DFT results

HSE06 with spin–orbit coupling predicts that electrons in the conduction band of LaTiAsO₂ (Cmcm) has a Seebeck coefficient at 900 K (doping 1e+18 per cm³) of -9 μV/K, a Seebeck coefficient at 900 K (doping 1e+19 per cm³) of -37 μV/K, a Seebeck coefficient at 900 K (doping 1e+20 per cm³) of -141 μV/K and a Seebeck coefficient at 900 K (doping 1e+21 per cm³) of -59 μV/K.